DFT results

| crystal | space group | functional | result |
|---|---|---|---|
| Sr4Ce3NpN8 | R-3m | r2SCAN | net moment 0.19 μB per atom |
| YGeSe | P4/nmm | r2SCAN | field gradient Vzz (Y) 2.96 ×10²¹ V/m²; field gradient's asymmetry (Y) 0.00; field gradient Vzz (Ge) -15.1 ×10²¹ V/m²; field gradient's asymmetry (Ge) 0.00; quadrupole coupling size (Ge) 71.3 MHz; highest NQR line (Ge) 11.9 MHz |
| GaPO4 | P21 | r2SCAN | elastic constant (C46) -5.8 GPa |
| CaFeAgP | P4/nmm | r2SCAN | electrons per atom (filled shells, Fe 3d) 6.9; band centre from the Fermi level (filled shells, Fe 3d) -2.90 eV; electrons per atom (filled shells, Ag 4d) 9.9; band centre from the Fermi level (filled shells, Ag 4d) -5.03 eV; electrons per atom (filled shells, P 3p) 4.3; band centre from the Fermi level (filled shells, P 3p) -4.19 eV |
| La6Rh2In | C2/m, No. 12 | r2SCAN | interband ε2 (0.5 eV) 68; interband ε2 (0.75 eV) 61; interband ε2 (1 eV) 47; interband ε2 (1.25 eV) 32; interband ε2 (1.5 eV) 25; interband ε2 (2 eV) 21 |
| HfTi2C3 | Immm | r2SCAN | states at Fermi level with spin-orbit coupling 0.13 per eV per atom; cohesive energy with spin-orbit coupling 7.33 eV/atom |
| C4H14Cl2N2OV | C2/c | HSE06 | computed band gap 4.28 eV |
| ZrNi4Cu | F-43m, No. 216 | r2SCAN | mean Bader charge (Zr) 1.69 e; mean Bader charge (Ni) -0.40 e; mean Bader charge (Cu) -0.11 e |
| Sc5MnIr6 | Immm | r2SCAN | states at the Fermi level 0.23 per eV per atom |
| KNa2AlH6 | R3, No. 146 | r2SCAN | mean Bader charge (K) 0.80 e; mean Bader charge (Na) 0.85 e; mean Bader charge (Al) 2.35 e; mean Bader charge (H) -0.81 e |
| Fe4Pd3Pt2 | C2/m, No. 12 | r2SCAN | volume 14.0 Å³ per atom |
| Rb3Au7 | Cmmm, No. 65 | r2SCAN | bulk modulus 55 GPa |
| ScNi2Al5 | Immm, No. 71 | r2SCAN | energy of formation -0.51 eV per atom |
| W3CrB2 | Fmm2, No. 42 | r2SCAN | site moments (Cr) 1.64 μB; site moments (B) -0.04 μB |
| NiAsTe | P2_1/c, No. 14 | r2SCAN | states at the Fermi level 0.57 per eV per atom |
| Ba3Sb2O7 | I4/mmm, No. 139 | r2SCAN | states at Fermi level with spin-orbit coupling 0.14 per eV per atom |
| InGeNbO6 | P42nm | r2SCAN | electron density of states mass 1.1 m_e; effective density of conduction states at 300 K 2.7e+19 per cm³; distance to the next conduction band 0.89 eV; hole mass 1.8 m_e; hole density of states mass 1.8 m_e; effective density of valence states at 300 K 6e+19 per cm³ |
| MgNiRhO4 | Imma, No. 74 | r²SCAN+U | plasma frequency 1.32 eV; rms Fermi velocity 1.27 ×10⁵ m/s; resistivity times mean free path 40.3 ×10⁻¹⁶ Ω m²; lowest plasma frequency 1.21 eV; highest plasma frequency 1.47 eV; resistivity times mean free path along best axis 36.5 ×10⁻¹⁶ Ω m² |
| Ca2ScWO6 | P2_1/c, No. 14 | r²SCAN+U | electron density of states mass 1.6 m_e; effective density of conduction states at 300 K 5e+19 per cm³; distance to the next conduction band of its spin 0.00 eV; distance to the conduction bottom of the other spin 0.35 eV; hole mass 3.0 m_e; hole density of states mass 2.1 m_e |
| MgSO4 (magnesium sulfate) | Pmn2_1, No. 31 | HSE06 | computed least direct gap 8.03 eV; computed band gap with spin-orbit coupling 7.82 eV |
| CeYC2Br2 | Cm, No. 8 | r²SCAN+rVV10 | net moment 0.16 μB per atom |
| TlCe2Se6 | Immm, No. 71 | r²SCAN+rVV10 | energy of formation -1.38 eV per atom |
| ScTaAl4 | F-43m, No. 216 | r2SCAN | electrons per atom (filled shells, Sc 3d) 1.9; band centre from the Fermi level (filled shells, Sc 3d) -1.83 eV; electrons per atom (filled shells, Ta 5d) 4.2; band centre from the Fermi level (filled shells, Ta 5d) -1.65 eV; electrons per atom (filled shells, Al 3p) 2.3; band centre from the Fermi level (filled shells, Al 3p) -4.02 eV |
| CsZnBe3F9 | P-6c2, No. 188 | r2SCAN | distance to the next valence band 0.00 eV |